Computed values

compound  space group  case  functional  remark  formation energy [eV]
SrRu2GeAs  I4mm  neutral As vacancy defect, 25-atom cell, chemical potentials of the pure elements  rev-vdW-DF2  doubtful: it includes the strain energy of another functional's geometry  4.0